Calculated properties

tetragonal WSi$_2$(101)/rhombohedral Bi$_2$Se$_3$(0001) junction; r²SCAN+rVV10 (remark: this method failed a lab check: work of separation); W$_{sep}$ 0.66 J m⁻²
trigonal La$_2$O$_3$(0001)/trigonal CaMg$_2$As$_2$(0001) junction; r²SCAN+rVV10; W$_{sep}$ 0.92 J m⁻²; shortest interatomic distance across the interface 2.03 Å; interface dipole (ID) 0.05 eV
tetragonal BaTe$_2$(112)/cubic SrTe(100) junction; r²SCAN+rVV10; W$_{sep}$ 0.46 J m⁻²; shortest interatomic distance across the interface 3.18 Å; interface dipole (ID) 0.36 eV
Pnma GeS(100) on P63/mmc InGaO3(0001); r²SCAN+rVV10; W$_{sep}$ 0.28 J m⁻²; shortest interatomic distance across the interface 2.42 Å; interface dipole (ID) 0.50 eV
P63/mmc AgAlO2(10-10) on I-42d AgGaTe2(110); r²SCAN+rVV10; W$_{sep}$ 0.55 J m⁻²; shortest interatomic distance across the interface 1.87 Å; interface dipole (ID) -0.46 eV
orthorhombic Mo$_2$C(111)/rhombohedral As(0001) junction; r²SCAN+rVV10; W$_{sep}$ 2.42 J m⁻²; shortest interatomic distance across the interface 2.47 Å; Φ(Mo$_2$C) − Φ(As) -0.28 eV
Cmce CoGe2(111) on Pnma Co2Si(001); r²SCAN+rVV10; W$_{sep}$ 3.20 J m⁻²; shortest interatomic distance across the interface 2.23 Å; Φ(CoGe$_2$) − Φ(Co$_2$Si) 0.20 eV
P63/mcm Ta5N6(0001) on Fd-3m YRh2(111); r²SCAN+rVV10; W$_{sep}$ 4.67 J m⁻²; shortest interatomic distance across the interface 2.26 Å; Φ(Ta$_5$N$_6$) − Φ(YRh$_2$) 0.56 eV
P21/m MoTe2(001) on Pm-3m SrTiO3(110); r²SCAN+rVV10 (remark: this method failed a lab check: work of separation); W$_{sep}$ 0.32 J m⁻²
D019 Ti$_3$Al(10-10)/zircon-type ZrSiO$_4$(110) junction; r²SCAN+rVV10 (remark: this method failed a lab check: work of separation); W$_{sep}$ 2.13 J m⁻²
orthorhombic SnWO$_4$(010)/orthorhombic LaGaO$_3$(110) junction; r²SCAN+rVV10; W$_{sep}$ 1.04 J m⁻²; shortest interatomic distance across the interface 2.25 Å; interface dipole (ID) 0.22 eV
WC-ended W$_2$C(110)–Os(0001) interface; r²SCAN+rVV10; W$_{sep}$ 5.00 J m⁻²; work of adhesion (limited to the metal's work of cohesion) 5.00 J m⁻²; contact angle 68 degrees; interlayer distance at the interface 1.31 Å
cubic Cu$_3$Au(111)/L12 NbRh$_3$(111) junction; r²SCAN+rVV10; W$_{sep}$ 4.14 J m⁻²; shortest interatomic distance across the interface 2.62 Å; Φ(Cu$_3$Au) − Φ(NbRh$_3$) -0.24 eV
cubic LaRh$_2$(111)/hexagonal BeO(0001)A junction; r²SCAN+rVV10 (remark: this method failed a lab check: work of separation); W$_{sep}$ 2.21 J m⁻²
Ti-ended Ti$_5$Si$_3$(10−11)–Ir(111) interface; r²SCAN+rVV10 (remark: this method failed its lab check); W$_{sep}$ 5.08 J m⁻²; work of adhesion (limited to the metal's work of cohesion) 5.08 J m⁻²; contact angle 42 degrees
Fm-3m NiSi2(110) on F-43m BN(110); r²SCAN+rVV10 (remark: this method failed a lab check: work of separation); W$_{sep}$ 0.85 J m⁻²
P63mc AlN(10-10) on R-3m CuGaO2(11-20); r²SCAN+rVV10; W$_{sep}$ 3.16 J m⁻²; shortest interatomic distance across the interface 1.82 Å; interface dipole (ID) 0.94 eV
P63/mcm Ti5Si3(10-10) on C2/m As2Te3(001); r²SCAN+rVV10 (remark: this method failed a lab check: work of separation); W$_{sep}$ 3.10 J m⁻²
LaScO$_3$(001)–Hf(0001) interface; r²SCAN+rVV10 (remark: this method failed a lab check: a work of adhesion's change between two substrates); W$_{sep}$ 2.30 J m⁻²; work of adhesion (limited to the metal's work of cohesion) 2.30 J m⁻²; contact angle 87 degrees
monoclinic InGa$_3$N$_4$(010) [wurtzite (11-20)]/cubic Mg$_2$Si(111) junction; r²SCAN+rVV10; W$_{sep}$ 1.67 J m⁻²; shortest interatomic distance across the interface 2.02 Å; interface dipole (ID) 1.09 eV
full-Heusler Co$_2$FeAl(100)/tetragonal LaCuOS(001) junction; r²SCAN+rVV10 (remark: this method failed a lab check: work of separation); W$_{sep}$ 2.55 J m⁻²
α-Ga(100)/orthorhombic BeSiN$_2$(010) junction; r²SCAN+rVV10 (remark: this method failed a lab check: work of separation); W$_{sep}$ 1.30 J m⁻²
Pm-3m LaSn3(110) on P42/mnm IrO2(110); r²SCAN+rVV10; W$_{sep}$ 2.95 J m⁻²; shortest interatomic distance across the interface 2.18 Å; Φ(LaSn$_3$) − Φ(IrO$_2$) -2.72 eV
hexagonal Ru(0001)/tetragonal Ba$_2$ZnN$_2$(110) junction; r²SCAN+rVV10 (remark: this method failed a lab check: work of separation); W$_{sep}$ 2.01 J m⁻²